First-principles data

Task: estimate the DFT (r2SCAN) result for Bi substituting for Al in AgAlS2 in P3m1 (1 in 9).
Answer: energy of substitution 2.91 eV

Q: What does SevenNet-l3i5 (machine-learned potential) give for Bi_Si (6-fold site) in ScIr6Si4 in P-6m2 (1 in 12)?
A: The energy of substitution is 3.31 eV.

Task: estimate the r²SCAN+SOC result for P_Te in MoCu3Te4 in P-43m (1 in 16) (remark: doubtful: it includes the strain energy of another functional's geometry).
Answer: energy of substitution -0.48 eV

Task: estimate the DFT (r2SCAN) result for Sc substituting for Nb in rhombohedral KNbO3 in R3m (1 in 7).
Answer: energy of substitution 3.02 eV

Task: estimate the DFT (r2SCAN) result for As_Se (next to 1 Mo and 2 Nb) in NbMo3S6Se2 in Pm (1 in 4) (remark: doubtful: it includes the strain energy of another functional's geometry).
Answer: energy of substitution 1.75 eV

Task: estimate the r²SCAN+rVV10 result for W_Ta (site 1 of 2) in 6R-TaSe2 (1 in 8) (remark: doubtful: it includes the strain energy of another functional's geometry).
Answer: energy of substitution 1.84 eV

Task: estimate the r²SCAN+SOC result for Ti substituting for Sc (6-fold site) in Sc5InAl2 in I4/mcm (1 in 20) (remark: doubtful: it includes the strain energy of another functional's geometry).
Answer: energy of substitution 0.61 eV

Q: What does DFT (r2SCAN) give for Mn_Ni (next to 4 Fe and 8 Ni) in FePtPdNi5 in P4/mmm (1 in 20)?
A: The energy of substitution is -0.39 eV.

Q: What does PET-OMAD-S (machine-learned potential) give for As_Sn in Pd2CuSn in P4/mmm (1 in 8)?
A: The energy of substitution is 0.93 eV.

Task: estimate the hybrid DFT (HSE06) result for Fe_Ni in Ta2Rh5Ni in Pbam (1 in 4) (remark: doubtful: it includes the strain energy of another functional's geometry).
Answer: energy of substitution -0.85 eV

Q: What does DFT-PBEsol give for molybdenum-site vanadium in TiMoC in I41md (1 in 10)?
A: The energy of substitution is -0.37 eV.

Task: estimate the r²SCAN+SOC result for Zn_Ga in AgGaSTe in Cc (1 in 8) (remark: doubtful: it includes the strain energy of another functional's geometry).
Answer: energy of substitution 0.53 eV

Q: What does DFT-PBEsol give for Cd_Pd (12-fold site) in LaPd8Cu4 in C2/m (1 in 16)?
A: The energy of substitution is -0.36 eV.

Task: estimate the SevenNet-l3i5 (machine-learned potential) result for Se_Li in antifluorite Li2O (1 in 16) (remark: doubtful).
Answer: energy of substitution 4.13 eV

Task: estimate the OFR2 result for Ag_Ru in YRu2Ga2C in P4/mmm (1 in 8) (remark: doubtful: it includes the strain energy of another functional's geometry).
Answer: energy of substitution 2.52 eV

Task: estimate the DFT-PBEsol result for Eu_La in hexagonal La2O3 in P-3m1 (1 in 18).
Answer: energy of substitution 1.43 eV

Q: What does DFT-PBEsol give for Mo_Al in Nb2AlC MAX phase in P63/mmc (1 in 8) (remark: doubtful)?
A: The energy of substitution is 1.99 eV.

Task: estimate the DFT-PBEsol result for Pt_Ge in Y5Ge3 in P63/mcm (1 in 12).
Answer: energy of substitution 0.29 eV

Q: What does optB88-vdW give for W_Ta in K3ScTa2O9 in P-3m1 (1 in 6) (remark: doubtful: it includes the strain energy of another functional's geometry)?
A: The energy of substitution is 0.39 eV.

Q: What does r²SCAN+rVV10 give for Se_O in SrCu2O2 in I41/amd (1 in 20) (remark: doubtful: it includes the strain energy of another functional's geometry)?
A: The energy of substitution is 2.62 eV.

Q: What does DFT (LDA) give for P_S in Ag3VSSe3 in R3m (1 in 4) (remark: doubtful: it includes the strain energy of another functional's geometry)?
A: The energy of substitution is 1.39 eV.

Q: What does DFT-PBEsol give for Sb_Se in Ni3Se4O10Cl2 in C2/m (1 in 8) (remark: not the ground state)?
A: The energy of substitution is -0.55 eV.

Q: What does DFT (r2SCAN) give for Zr_Y in La2Y2Lu2O9 in P-3m1 (1 in 6)?
A: The energy of substitution is 1.77 eV.

Q: What does r²SCAN+rVV10 give for Pb_Co (12-fold site) in Co2Al5 in P63/mmc (1 in 8)?
A: The energy of substitution is 5.21 eV.

Q: What does DFT (r2SCAN) give for Al_Si in CaFe2Si2 in I4/mmm (1 in 10)?
A: The energy of substitution is 0.98 eV.

Task: estimate the r²SCAN+rVV10 result for S_Cl (6-fold site) in RbCl2 in I4/mmm (1 in 20).
Answer: energy of substitution 2.38 eV

Task: estimate the DFT (r2SCAN) result for In_Sn (site 2 of 4) in Sn2Si2Ge3 in Cm (1 in 12).
Answer: energy of substitution 0.20 eV

Q: What does rVV10 give for Cl_I in NbSe2IBr in P-1 (1 in 6)?
A: The energy of substitution is -0.59 eV.

Q: What does r²SCAN+SOC give for Sc_Y in Ba2YPdO6 in Fm-3m (1 in 4)?
A: The energy of substitution is 0.07 eV.

Q: What does r²SCAN+SOC give for Au_Mg in Mg2Pb5Se7 in P-1 (1 in 4) (remark: doubtful: it includes the strain energy of another functional's geometry)?
A: The energy of substitution is 3.31 eV.

Q: What does r²SCAN+SOC give for B_C (site 3 of 3) in Sn3Si4C3 in P1 (1 in 9) (remark: doubtful: it includes the strain energy of another functional's geometry)?
A: The energy of substitution is -0.73 eV.

Q: What does PET-OMat-S (machine-learned potential) give for Pt_Rh in Li3RhH4 in Cmcm (1 in 8) (remark: doubtful: the cell isn't fully relaxed)?
A: The energy of substitution is -0.50 eV.